First-principles data

At the ωB97X-D3(BJ) level, gaseous Re(O)Me⁺ (quartet, cation of: methyloxorhenium) (remark: a ground state's spin is unsure) shows a Re–O interatomic distance of 1.651 Å, a Re–C interatomic distance of 2.023 Å and a θ(C–Re–O) of 121 degrees. According to PBE0-D3(BJ)//ωB97X-D3(BJ), the CH2FCF + H⁻ channel of DEA to gaseous CH2FCHF (parent molecule: 1,2-difluoroethyl radical) (remark: not checked against measurements) has a thermochemical onset at 0 K of 3.40 eV. At the r2SCAN+rVV10 level, MeNH2 adsorbed on TiN(111), with a full layer of NH in the places of the next N (coverage 1.08 per nm², intact) (remark: an idealized termination) shows a Bader charge on the adsorbate (net, positive for electron loss) of -0.02 e and a work function change upon adsorption of 0.16 eV. According to ωB97X-D3(BJ), the product complex of the gas-phase ligand exchange NbF5 + AlCl3 → NbClF4 + AlCl2F (singlet) has a r_Al–F (bond formed during the reaction) of 1.78 Å and a Mayer bond order for the aluminum–fluorine bond established in the course of the reaction of 0.66. According to PBEsol + transition-state theory with r2SCAN vibrations, Al on Hf's site paired with one Hf vacancy in HfAl [Cmcm] (remark: the same calculation in r2SCAN missed its lab check on diffusion in compounds; its lowest form is Al vacancy plus 2 × Al on Hf's site; a lower path may exist) has a log₁₀ of the defect's own diffusivity parallel to a (cm²/s, not multiplied by defect concentration) at 300 °C of -18.9. At the LC-ωPBE-D3(BJ)/SMD//B3LYP-D4 level, the oxidative attack of Br2 on the In–As bond of the In(OH)2(H2O)–AsH2 cluster model of InAs in water (3 further explicit waters, etchant at 1 mol/L, multistep oxidation) (remark: this method missed its lab check; no saddle was found, so a constrained structure stands in for it; in ωB97M-V/SMD it lies below a neighboring minimum, so is no barrier from that side; includes the metal's uptake of water; the metal may hold too few waters) shows a Gibbs energy of the first transition state relative to the separated reactants (As-Br forms and Br-Br breaks, 25 °C) of 9.1 kJ/mol and a Gibbs energy of the second transition state relative to the separated reactants (As-Br forms and In-As breaks, 25 °C) of -183.3 kJ/mol. At the HSE06 hybrid DFT level, oxygen vacancy in amorphous gallium–zinc oxide (Ga:Zn atomic ratio 1:5) (150-atom sample no. 6, Fermi level at the conduction band minimum, against ½O2) (remark: a learned potential made the glass; not checked against measurements) shows a defect formation energy at the lowest-energy site, q = 0 of 2.72 eV. According to PBE0-D3(BJ)//ωB97X-D3(BJ), the VO + Cl⁻ channel of DEA to gaseous VOCl (remark: not checked against measurements) has a thermochemical onset at 0 K of 0.77 eV.